Calculated properties

ruthenium thermal ALD on the Ru(0001) surface with alternating exposures to Ru(C<sub>6</sub>H<sub>6</sub>)(trimethylenemethane) and H<sub>2</sub>, doses: 10 Pa for 2 s then 100 Pa for 10 s, with 5 s purges, tmm: trimethylenemethane by a mean-field microkinetic model on rev-vdW-DF2 (worse than guessing on published processes) (remark: this model missed its lab check; the model has no sink for the precursor's carbon, so any that stays limits growth; no growth of Ru, with solid C favoured; that may be false, as this functional puts deposition too far uphill) => net per-cycle Ru growth at 100 °C 0.0099 atoms/nm²
thermal ALD of RuSi using RuH<sub>2</sub>(PF<sub>3</sub>)<sub>4</sub> followed by SiHCl<sub>3</sub> and then H<sub>2</sub> on Ru/Si-terminated CsCl-type RuSi(110), doses: 10 Pa for 2 s then 100 Pa for 10 s then 100 Pa for 10 s, with 5 s purges by a mean-field microkinetic model on optB88-vdW//rev-vdW-DF2 (worse than guessing on published processes) (remark: this model missed its lab check; growth from the precursor alone may be false; self-limited growth, off the film's composition, with solid RuP favoured; the precursor alone deposits more if its residues can form a compound; growth that counts as self-limited may still rise with the dose) => net per-cycle Ru growth at 400 °C 16 atoms/nm², net per-cycle Si growth at 400 °C 2.1 atoms/nm²